Simulation summary

At the r2SCAN meta-GGA level, L12 Al<sub>3</sub>Lu shows an electrical resistivity at 300 K of 7 μΩ cm.
At the r2SCAN meta-GGA level, fcc Ir shows an electron mean free path λ (300 K) of 8.481 nm.
When GeO2 (rutile, P42/mnm) is measured, the bulk modulus is 258 GPa (K' fixed at 7). At the DFT (PBEsol) level, GeO<sub>2</sub> (I4<sub>1</sub>/amd) shows an incompressibility of 182 GPa.
When unstrained BN (cubic, F-43m) is measured, the longitudinal speed of sound is 16365 m/s (polycrystal, sintered single-phase compact). When unstrained BN (zinc blende, F-43m) is measured, the transverse speed of sound is 10780 m/s (average calculated from measured elastic moduli). When unstrained BN (zincblende, F-43m) is measured, the Debye temperature is 1700 K. According to DFT (PBEsol), BN (F-43m) (-1.5% biaxial strain in the (001) plane) has a v<sub>L</sub> (polycrystal) of 16.33 km s⁻¹, a S-wave velocity of the polycrystalline material of 10.60 km s⁻¹ and a Debye temperature derived from elastic moduli of 1934 K.